GaO3Si [P-31m] | DFT-r2SCAN (remark: with a line 77% as strong at 629 cm⁻¹) | position of the strongest Raman peak above 50 cm⁻¹ 517 cm-1
ZnSe [P6222] | r²SCAN+D3 (remark: with a line 73% as strong at 231 cm⁻¹) | position of the strongest Raman peak above 50 cm⁻¹ 169 cm-1
CsLi2BS3 [Pnma] | r²SCAN+D3 (remark: with a line 71% as strong at 62 cm⁻¹) | position of the strongest Raman peak above 50 cm⁻¹ 56 cm-1
sodium molybdate [Fd-3m] | DFT-r2SCAN (remark: with a line 96% as strong at 309 cm⁻¹) | position of the strongest Raman peak above 50 cm⁻¹ 910 cm-1
bytízite (Cu3SbSe3) | r²SCAN+D3 | position of the strongest Raman peak above 50 cm⁻¹ 212 cm-1 | Raman scattering efficiency of the strongest peak above 50 cm⁻¹ 34172.7 10⁻⁹ per cm and steradian | total Raman scattering efficiency above 50 cm⁻¹ (excluding LO modes) 91136.6 10⁻⁹ per cm and steradian | area of the dominant Raman line normalised to that of the whole spectrum 37 % | highest Γ-point phonon frequency without LO–TO splitting 230 cm-1
strontium iodide [Pbca] | r²SCAN+D3 (remark: with a line 65% as strong at 61 cm⁻¹) | position of the strongest Raman peak above 50 cm⁻¹ 106 cm-1
tetraarsenic triselenide [Pnma] | r²SCAN+D3 | position of the strongest Raman peak above 50 cm⁻¹ 235 cm-1 | Raman scattering efficiency of the strongest peak above 50 cm⁻¹ 11750.9 10⁻⁹ per cm and steradian | total Raman scattering efficiency above 50 cm⁻¹ (excluding LO modes) 23183.0 10⁻⁹ per cm and steradian | area of the dominant Raman line normalised to that of the whole spectrum 51 % | highest Γ-point phonon frequency without LO–TO splitting 279 cm-1